Simulation summary

- InGaS2 (Pmn21): PET-OMat-S (machine-learned potential) (remark: doubtful: it relaxed to a cell whose proportions differ from the given one's by over 8%) Voigt–Reuss–Hill shear modulus 13.75 GPa, modulus of elasticity (Hill average) 33.16 GPa, Poisson's ratio ν<sub>H</sub> in the Hill approximation 0.206, speed of sound (longitudinal, polycrystalline) 3.018 km s⁻¹, v<sub>t</sub> (polycrystal) 1.837 km s⁻¹, Debye characteristic temperature from elastic data 205.7 K
- NiMnCr4Se8 (F-43m): MACE-MPA-0 (machine-learned potential) Voigt–Reuss–Hill shear modulus 26.39 GPa, modulus of elasticity (Hill average) 70.60 GPa, second-order elastic constant C<sub>11</sub> 101.2 GPa, second-order elastic constant C<sub>12</sub> 57.95 GPa, second-order elastic constant C<sub>44</sub> 30.14 GPa, Poisson's ratio ν<sub>H</sub> in the Hill approximation 0.337
- Cd<sub>3</sub>ZnSTe<sub>3</sub> (R3m, #160): DFT-PBEsol Voigt–Reuss–Hill shear modulus 16.39 GPa, modulus of elasticity (Hill average) 44.05 GPa, second-order elastic constant C<sub>11</sub> 72.60 GPa, second-order elastic constant C<sub>12</sub> 34.65 GPa, second-order elastic constant C<sub>13</sub> 32.23 GPa
- CdZn7Te8 (P3m1): PET-MAD-S 1.6+D3(BJ) (machine-learned potential) Voigt–Reuss–Hill shear modulus 21.92 GPa, modulus of elasticity (Hill average) 57.04 GPa, second-order elastic constant C<sub>11</sub> 79.12 GPa, second-order elastic constant C<sub>12</sub> 34.38 GPa, second-order elastic constant C<sub>13</sub> 27.21 GPa, second-order elastic constant C<sub>33</sub> 94.83 GPa
- HfPt<sub>2</sub> (Cmcm, #63): SevenNet-0 (machine-learned potential) Voigt–Reuss–Hill shear modulus 27.34 GPa, modulus of elasticity (Hill average) 78.19 GPa, Poisson's ratio ν<sub>H</sub> in the Hill approximation 0.430, speed of sound (longitudinal, polycrystalline) 3.491 km s⁻¹, v<sub>t</sub> (polycrystal) 1.223 km s⁻¹, Debye characteristic temperature from elastic data 160.3 K
- RbAgAsCl<sub>6</sub> (C2, #5): SevenNet-l3i5 (machine-learned potential) Voigt–Reuss–Hill shear modulus 4.47 GPa, modulus of elasticity (Hill average) 11.95 GPa, Poisson's ratio ν<sub>H</sub> in the Hill approximation 0.336, speed of sound (longitudinal, polycrystalline) 2.556 km s⁻¹, v<sub>t</sub> (polycrystal) 1.270 km s⁻¹, Debye characteristic temperature from elastic data 133.7 K
- Sr<sub>2</sub>ScNbO<sub>6</sub> (Fm-3m, #225): MACE-MPA-0 (machine-learned potential) Voigt–Reuss–Hill shear modulus 86.05 GPa, modulus of elasticity (Hill average) 215.6 GPa, second-order elastic constant C<sub>11</sub> 281.6 GPa, second-order elastic constant C<sub>12</sub> 77.10 GPa, second-order elastic constant C<sub>44</sub> 76.67 GPa, Poisson's ratio ν<sub>H</sub> in the Hill approximation 0.253
- Ba2ZnGe (Amm2): MACE-MPA-0 (machine-learned potential) Voigt–Reuss–Hill shear modulus 12.90 GPa, modulus of elasticity (Hill average) 33.16 GPa, Poisson's ratio ν<sub>H</sub> in the Hill approximation 0.286, speed of sound (longitudinal, polycrystalline) 2.953 km s⁻¹, v<sub>t</sub> (polycrystal) 1.617 km s⁻¹, Debye characteristic temperature from elastic data 164.5 K
- ScGa<sub>2</sub>AlO<sub>6</sub> (R-3, #148): DFT-PBEsol Voigt–Reuss–Hill shear modulus 99.95 GPa, modulus of elasticity (Hill average) 253.3 GPa, second-order elastic constant C<sub>11</sub> 381.9 GPa, second-order elastic constant C<sub>12</sub> 145.1 GPa, second-order elastic constant C<sub>13</sub> 84.44 GPa
- Au2AgCu (Immm): SevenNet-0 (machine-learned potential) Voigt–Reuss–Hill shear modulus 11.10 GPa, modulus of elasticity (Hill average) 32.32 GPa, Poisson's ratio ν<sub>H</sub> in the Hill approximation 0.455, speed of sound (longitudinal, polycrystalline) 3.096 km s⁻¹, v<sub>t</sub> (polycrystal) 0.886 km s⁻¹, Debye characteristic temperature from elastic data 117.9 K
- Cu<sub>2</sub>ZnZrSe<sub>4</sub> (I-42m, #121): MACE-MPA-0 (machine-learned potential) Voigt–Reuss–Hill shear modulus 9.58 GPa, modulus of elasticity (Hill average) 27.20 GPa, second-order elastic constant C<sub>11</sub> 66.88 GPa, second-order elastic constant C<sub>12</sub> 53.54 GPa, second-order elastic constant C<sub>13</sub> 49.05 GPa, second-order elastic constant C<sub>33</sub> 66.82 GPa
- HfSi<sub>3</sub>C<sub>4</sub> (Amm2, #38): PET-OMAD-S (machine-learned potential) Voigt–Reuss–Hill shear modulus 89.92 GPa, modulus of elasticity (Hill average) 231.9 GPa, Poisson's ratio ν<sub>H</sub> in the Hill approximation 0.290, speed of sound (longitudinal, polycrystalline) 7.427 km s⁻¹, v<sub>t</sub> (polycrystal) 4.040 km s⁻¹, Debye characteristic temperature from elastic data 590.9 K